Simulation summary

ZrSn3S5Te3 (P3m1), at 0.5 GPa by HSE06+D3(BJ) => calculated band gap 0.0 eV
Ba2TiSnO6 (P4/mmm), +1.5% uniaxial strain along [001] by GW (G₀W₀@PBE) => calculated band gap 3.2 eV
Pb3SSeTe (#44) by HSE => calculated band gap 0.8 eV
B6Mn5 (#65), magnetic ordering: ferromagnetic by HSE => calculated band gap 0.0 eV
Ag3InAl2Se6 (I-4), at 6 GPa by HSE => calculated band gap 2.0 eV
ordered ZrS0.2Se1.8 (#156), under 3 GPa pressure by TASK => calculated band gap 0.7 eV
S2Se4Ti2W (#156), lattice fixed to that of WMo2S2Se4 by HSE06+D3(BJ) => calculated band gap 0.4 eV
In3N7Sc4 (#139), under 12 GPa pressure by r²SCAN => calculated band gap 0.8 eV
AlLaMgY (#131) by HSE => calculated band gap 0.0 eV
Mg2SiO4 (P-3m1) by HSE12s => calculated band gap 7.1 eV; vs measured: Mg2SiO4 (forsterite, Pnma): band gap 8.4 eV (single crystal)
Cd3SeTe3Zn (#156) by evGW0@r2SCAN => calculated band gap 1.5 eV
vanadium(III) bromide (#12), lattice fixed to that of VCl3 by HSE06+D3(BJ) (remark: doubtful) => calculated band gap 1.8 eV
MgKCl3 (R-3) by r²SCAN => calculated band gap 6.1 eV
boron monosulfide (#42), lattice fixed to that of BSe by CAM-B3LYP => calculated band gap 5.7 eV; vs measured: BS (rhombohedral (r-BS), R-3m): optical gap 3.1 eV (powder, absorption onset at 400 nm, p-type, UV-vis absorption)
BaO12Sn4SrTi2 (#107), ε_biax = -1% in the (001) plane by HSE => calculated band gap 2.3 eV
In2Ga3Al3As8 (P3m1), -0.8% biaxial strain in the (10-10) plane by r²SCAN => calculated band gap 0.8 eV